DFT results

| Formula | Symmetry | Case | Functional | Remark | Result |
|---|---|---|---|---|---|
| Mn1 O48 Sc23 Y8 | P1 | element: Mn, hole: whole | r2SCAN, with a whole hole | - | energy of the first inflection in the manganese K-edge XANES in the full core-hole (FCH) approximation 6552.9 eV; position of the first Mn K-edge XANES peak (full core hole) 6560.0 eV; cross-section σ at the first manganese K-edge NEXAFS peak with a full 1s hole 0.0553 Mb; photon energy of the most intense Mn 1s NEXAFS resonance with a full core hole 6560.0 eV |
| Ge5 Ir4(103) slab | P-4c2 | - | r2SCAN+rVV10 | may be polar | E<sub>surf</sub> 1.90 J m⁻² |